Benchmark for HoFe4Ge2 (P42/mnm)

Lattice constant c. Calculations give 3.804 Å with PBE. In the lab it is 3.852 Å (ZrFe4Si2 type).

Lattice constant a. Calculations give 7.203 Å with PBE. In the lab it is 7.255 Å (ZrFe4Si2 type).